Calculated properties

r²SCAN predicts that a silver interstitial in alpha-aluminum(III) oxide (space group No. 167) (in the lowest-energy configuration along its migration path) (remark: a rival form or path lies close; the supercell may bias an open shell's anisotropy; not checked against measurements) has a lowest of the three principal elastic dipole components, charge +2, Fermi level pinned to the VBM (positive = lattice dilation) of 20.1 eV, an elastic dipole P_mid (intermediate eigenvalue, positive for outward expansion of the crystal), charge +2, EF = VBM of 27.9 eV and an elastic dipole tensor, max. principal value (q = +2, EF at VBM, > 0 for expansion) of 55.5 eV.
HSE gives P on Ge's site next to P on Ge's site in diamond-cubic Ge (space group Fd-3m) (in its lowest form at each charge) a lowest eigenvalue of the elastic dipole tensor in charge state 0 (positive for lattice expansion) of -7.3 eV, a middle principal value of the elastic dipole tensor Pij at q = 0 (positive = expands the crystal) of -7.3 eV and an elastic dipole tensor, max. principal value (q = 0, > 0 for expansion) of 12.2 eV.